DFT results

B3LYP-D4/C-PCM with no outer waters gives the aqueous [Ta(NO3)(OH)4(H2O)] complex (distorted octahedral, singlet, ligand bound by 1 O; ligand, in any protonation state: nitrate) a bond length from Ta to the ligand's O of 2.285 Å, a shortest bond length from Ta to hydroxide of 1.911 Å, a longest bond length from Ta to hydroxide of 1.918 Å and a bond length from Ta to water of 2.259 Å.